At the DFT (PBEsol) level, the (001) facet of NaCuF3 [Pnma, orthorhombic] (8.1 Å thin film) (remark: doubtful: the cell isn't fully relaxed) shows a surface energy of 0.34 J m-2.

According to hybrid DFT (HSE06), the (11-20) surface of MoCrC [P3m1] (5.9 Å film) (remark: doubtful: it includes the strain energy of another functional's geometry) has a surface energy of 2.60 J m-2.

At the AM05 level, the (010) facet of Cd3Zn2S3Te2 [Cm, monoclinic] (6.3 Å thin film) (remark: doubtful: it includes the strain energy of another functional's geometry) shows a surface energy of 0.35 J m-2.

At the DFT (r2SCAN) level, the (100) facet of CsRb4F5 [C2/m, monoclinic] (17.4 Å thin film) shows a surface energy of 0.49 J m-2.